First-principles data

TlClO4 (space group Pnma) by r2SCAN meta-GGA -> energy above the hull (EAH) 104 meV/atom, cohesive energy (E_coh) 2.79 eV per atom, density 5.04 g/cc, spin-orbit-corrected formation energy per atom -0.294 eV per atom [experimental value: density 4.89 g/cm³ (orthorhombic), formation enthalpy -138 kJ/mol (orthorhombic, 298 K)]